| compound | space group | case | method | result |
|---|---|---|---|---|
| tetragonal NiSc₄N₃ | P4mm | spin-orbit: if heavy | phonons alone in r²SCAN, at 300 K | phonon-limited electrical resistivity at room temperature (r2SCAN, including any spin-orbit correction) 19.40 μΩ·cm; conduction-electron mean free path at room temperature calculated with r2SCAN plus any correction for spin-orbit interaction 13.7 nm |
| BOF | Pca21 | - | QSGW | calculated bandgap energy 15.01 eV |
| rhombohedral TlHg₃Cd₃GeAs₃Se₁₂(011̄2) surface | R3 | - | r²SCAN+rVV10 | E_surf 0.50 J/m^2 |
| rhombohedral CaNi₄O₈ | R3̄m | - | r²SCAN+U | maximum atomic magnetic moment μ_max 1.68 μ_B; magnetization 0.00 T; E(lowest non-FM order) − E(FM) -3 meV per magnetic atom |